First-principles data

the [Zr(C4H3O6)(OH)2(H2O)2]⁻ anion in water (pentagonal bipyramidal, singlet, ligand bound by 1 alcohol O, 1 alcohol OH and 1 carboxyl O, protonated at coordinated alcohol O; ligand, in any protonation state: L-tartrate) was studied in B3LYP-D4/C-PCM with 12 explicit outer waters, where its number of hydrogen bonds accepted from outer-sphere water molecules equals 9.